Calculated properties

## R3m InGaZnO4 with Y substituted for 6.25% of the Ga atoms (7.7×10²⁰ cm⁻³), layered Ga/Zn ordering, periodically repeated neutral impurities, r2SCAN lattice of the pure host crystal, spin-orbit coupling not included
LAK on r²SCAN geometries results
remark: the same calculation in HSE06 missed its lab check
calculated doped-minus-undoped band gap difference using the host-like band edges: 0.070 eV

## interstitial H in a stack of monoclinic ZrO2(010) between TiN(001) electrodes, 3.6 Å inside the electrode from interface 2, 9.2×10¹³ per cm²
r2SCAN results
remark: one site in one model
shortest bond length of the H atom, to N: 1.04 Å
Q_Bader(H): 0.21 e

## slab model of the monoclinic HfO2 (-111) surface (P21/c, free-standing, 6 cation layers), clean surface
one-shot HSE06 on r²SCAN+rVV10 orbitals and geometries results
remark: this method missed its lab check; the k-mesh can miss a band edge
depth of the bulk valence band maximum below the average of the two surface vacuum levels: 8.02 eV

## pair of neutral Rb and Ta atoms in vacuum, lowest electronic state found, unrestricted calculation
scalar-relativistic r²SCAN results
net number of unpaired electrons at 1.4 Å: 4
net number of unpaired electrons at 1.5 Å: 4
net number of unpaired electrons at 1.6 Å: 4
net number of unpaired electrons at 1.8 Å: 4
net number of unpaired electrons at 2 Å: 4
net number of unpaired electrons at 2.2 Å: 4

## the gas-phase reaction [Ge(NMe2)2]2 → 2 Ge(NMe2)2
PBE0-D3(BJ) results
remark: not checked against measurements
dissociation enthalpy (T = 298 K): 80.5 kJ mol⁻¹
reaction entropy change at 298 K, 1 bar: 204 J/(mol K)

## amorphous Al2O3 with 7.2 OH per nm², Cl atom (no bond to the surface; accepting 3 H bonds from O) of reacted SiMeCl3 (split into CH3Cl2Si (on O) and Cl (with no bond to the surface)), coverage 0.90 per nm²
PBEsol ΔSCF on r²SCAN+rVV10 geometries results
remark: not checked against measurements; one small patch, and a learned potential made the glass; the surface is metastable, as it has a lower form; other products may be lower
core-level Cl 2p3/2 binding-energy shift (relative to Cl bonded to Si in gaseous SiMeCl3): -3.10 eV

## bond scission in Si2H6* yielding SiH3SiH2* + H* on Si-terminated TiSi(210) (axes chosen so that b < c < a)
optB88-vdW//rev-vdW-DF2 results
remark: not checked against measurements; an adsorbate has partly split
reaction energy at infinite separation of the adsorbed species: -0.24 eV

## gas-phase reaction ZnMe2(NCMe) → ZnMe2 + MeCN, NCMe: acetonitrile
ωB97M-V//PBE0-D3(BJ) results
remark: not checked against measurements; a ligand is only loosely held
enthalpy of bond dissociation at 298 K: 13.7 kJ mol⁻¹
reaction free energy at 298 K and 1 bar: -16 kJ mol⁻¹
reaction free energy at 500 K and 1 bar: -40 kJ mol⁻¹
reaction free energy at 700 K and 1 bar: -64 kJ mol⁻¹

## gaseous RuOI2, name: diiodooxoruthenium
ωB97M-V without VV10//ωB97X-D3(BJ) results
remark: a ground state's spin is unsure
μ: 0.26 D

## rs-Al0.75Sc0.25N with 2.08 cation% In, stress-free, Al35Sc12InN48 SQS supercell, one configuration
r²SCAN+rVV10 results
remark: not checked against measurements
cell parameter a: 4.185 Å

## rutile GeO2, vacancy on the Ge sublattice, charge 0, spin 1, about Cs symmetry, nucleus: O with 3 Ge at 1.85 to 1.94 Å, 3.7 Å from the atom with the most spin, mean of 2 alike
DD-PBE0 on HSE06 geometries results
remark: a lower, rearranged state exists; the state is in doubt; the ground state is unsure
isotropic ¹⁷O hyperfine constant A_iso: -1.94 MHz
electron–nuclear dipolar coupling constant T for ¹⁷O (A∥ = A_iso + 2T): -1.32 MHz
C_Q(¹⁷O): 7.78 MHz
Voronoi spin population of the atom: 0.012 electrons

## SiBr2Cl2_ads → SiBr2Cl_ads + Cl_ads on silicon-terminated tetragonal MoSi2(112)
RPBE//rev-vdW-DF2 results
energy of the activated complex relative to the reactant in the gas phase: 1.07 eV

## zinc-blende SiGe, substitutional Cd impurity at the Si site, ordered compound, not a random alloy, M_tot(q = 0) = 2 μB, M_tot(q = -1) = 1 μB
r2SCAN results
remark: the spin is unsure; less sure for a partly filled level; this method missed its lab check
(0/−) CTL above the VBM: 0.22 eV
(0/−) CTL below the CBM: 0.56 eV

## the aqueous oxidation of the Si-Si bond of SiH2(OH)-SiH2BH3⁻ (a cluster model of boron-doped silicon) by H2O2, 3 further explicit waters, etchant at 1 mol/L, an alternative to the lowest path found, multistep oxidation
LC-ωPBE-D3(BJ)/SMD//B3LYP-D4 results
remark: this method missed its lab check
Δ‡G at 25 °C (greatest increase from the reactants or any preceding local minimum): 146.0 kJ mol⁻¹

## amorphous In-Ga-Zn oxide (In:Ga:Zn = 1:3:2), Zn atom (neighbours O at 1.90, 2.01, 2.08 and 2.20 Å; nearest metal Zn at 3.04 Å; 3.81 Å from the defect) at an O vacancy (charge +2; the missing O was bonded to 3 Ga; nearest metals Ga at 1.7 Å, Ga at 1.9 Å, Zn at 3.1 Å, Zn at 3.3 Å and Ga at 3.4 Å)
r²SCAN ΔSCF results
remark: not checked against measurements; a learned potential made the glass; includes a lasting rearrangement of the glass; without the cell's charged background, about 0.2 eV higher per unit of positive charge
Zn 2p chemical shift in binding energy, referenced to the average of all Zn sites in the defect-free film: 0.61 eV

## a-InGaO (In:Ga = 1:1), Ga atom (neighbours O at 1.81, 1.87, 1.99 and 2.08 Å; H at 1.59 Å; nearest metal Ga at 3.04 Å; 1.58 Å from the defect) at an O vacancy holding one H (charge -1; as H on metal; the missing O was bonded to 3 In and 1 Ga; nearest metals Ga at 1.7 Å, In at 1.8 Å, In at 2.5 Å, Ga at 3.6 Å and Ga at 3.7 Å)
HSE06 on r²SCAN geometries results
remark: such values missed their lab check; a learned potential made the glass; metals trap two of the electrons, and in HSE06 such forms are almost never as stable as charge +1; the sign means little, as η is near 1
⁷¹Ga C_Q: 16.2 MHz
η_Q: 0.87

## acid dissociation C6H8N3O2⁻ ⇌ C6H7N3O2²⁻ + H⁺ in aqueous solution, ligand, in any protonation state: L-histidinate
LC-ωPBE-D3(BJ)/SMD//B3LYP-D4 with no outer waters and a literature proton hydration energy results
remark: the same calculation in ωB97M-V/SMD missed its lab check; the method's mean absolute error on like measurements is 3.8 log units
pK_a at 25 °C: 20.7

## amorphous HfO2 on amorphous In3GaZn2O8, Ga atom (bonded to 4 O at 1.79 to 1.95 Å; 6.1 Å from the defect's centre; 1.1 Å into the amorphous In3GaZn2O8 from the interface) at an O vacancy with added H (charge +3; 0.3 Å into the amorphous HfO2 from the interface) in a stack
HSE06 results
remark: one small model of the interface; includes a wider rearrangement of the stack; atoms move off their sites; the passivant doesn't stay bonded at the defect
ground-state IAO charge of Ga: 1.00 e

## Ca2MgPt2 intermetallic (No. 71), r2SCAN-optimized geometry with lattice parameters a < b < c
HSE06 + Boltzmann transport with a constant mean free path results
remark: not checked against measurements
three-axis average of the transverse orbital MR at a field-mean free path product of 100 T nm: 1.0 %
three-axis average of the transverse orbital MR at a field-mean free path product of 1000 T nm: 29 %
relative resistivity change from orbital motion in a longitudinal magnetic field, averaged over three axes at Bℓ = 100 T nm: 0.48 %
relative resistivity change from orbital motion in a longitudinal magnetic field, averaged over three axes at Bℓ = 1000 T nm: 10 %

## elementary step CH2CHC* → CHCHC* + H* over the silicon-terminated (021) facet of C49-phase TiSi2 (axis convention a < c < b)
optB88-vdW//rev-vdW-DF2 results
remark: not checked against measurements
reaction energy at infinite separation of the adsorbed species: -0.23 eV

## formation of CH3SiH2Si(CH3)2CH3 from Si(CH3)4 and SiH2 via gas-phase insertion
transition-state theory with Eckart tunneling on PBE0-D3(BJ)//ωB97X-D3(BJ) results
remark: the same calculation in ωB97M-V missed its lab check on rates; may be far slower at low pressure
log10 k at 100 °C (high-pressure limit, k in cm³ molecule⁻¹ s⁻¹): -16.8
log10 k at 200 °C (high-pressure limit, k in cm³ molecule⁻¹ s⁻¹): -16.1
log10 k at 300 °C (high-pressure limit, k in cm³ molecule⁻¹ s⁻¹): -15.7
log10 k at 400 °C (high-pressure limit, k in cm³ molecule⁻¹ s⁻¹): -15.3

## Ca-doped polar orthorhombic ZrO2 (Pca2₁) with Ca on 9.38% of cation sites and charge-compensating vacancies on 4.69% of O sites, fully relaxed, one Zr29Ca3O61 special quasirandom structure (SQS), single-domain, x_1 along the long axis and x_3 along P, with P referenced to fluorite
LDA results
remark: not checked against measurements; the polar phase is strongly distorted; functionals disagree widely
piezoelectric tensor element e33: -0.97 C/m2

## indium-doped AlN, hexagonal BN-like polymorph with planarity enforced, 8.33% cation-site doping, pinned to the wurtzite polymorph's (0001) surface mesh, biaxial in-plane strain of +2%, cation disorder from a single Al44In4N48 SQS
HSE06 on r²SCAN+rVV10 geometries results
remark: this method missed its lab check
calculated E_gap (counting any defect levels): 4.1 eV

## reaction of adsorbed CuI with adsorbed Si to give adsorbed Cu and adsorbed SiI on the (111) surface of copper
optB88-vdW//rev-vdW-DF2 results
remark: this method puts whole depositions too far uphill
reaction energy at infinite separation of the adsorbed species: 0.31 eV